{"compound": "hafnium molybdenum nitride Hf4MoN4", "space_group": "#87", "system": "lattice parameters set to Hf4ZrN4 values", "method": "DFT-HSE06", "calculated bandgap [eV]": 0.00}
{"compound": "W2S3Se", "space_group": "P3m1", "method": "MN15", "calculated bandgap [eV]": 2.67}
{"compound": "In5N2PAs2", "space_group": "Imm2", "method": "DFT-r2SCAN", "calculated bandgap [eV]": 0.00}
{"compound": "intermetallic W2Ru7Co", "space_group": "#156", "system": "strained +6.75% in shear between [1-100] and [0001]", "method": "DFT-HSE06", "calculated bandgap [eV]": 0.00}
{"compound": "Ag6Si2O7", "space_group": "#12", "method": "DFT-HSE06", "calculated bandgap [eV]": 1.46}
{"compound": "intermetallic Gd2AgZn", "space_group": "#123", "system": "-2% isotropic strain within the (001) plane", "method": "PBEsol+U", "calculated bandgap [eV]": 0.00}
{"compound": "zirconium titanium tin sulfide ZrTiSnS6", "space_group": "#146", "system": "-1% isotropic strain within the (0001) plane", "method": "HSE12s", "calculated bandgap [eV]": 1.37}
{"compound": "lead cadmium sulfide PbCd3S4", "space_group": "#6", "method": "LC-ωPBE", "calculated bandgap [eV]": 6.28}